Simulation summary

| crystal | space group | system | functional | result |
|---|---|---|---|---|
| hexagonal NPdTi2 | P63/mmc | - | GGA-PBEsol | compression modulus 204 GPa |
| TiZr | P21/m | on the lattice of TiTa | HSE | calculated energy gap 0.00 eV |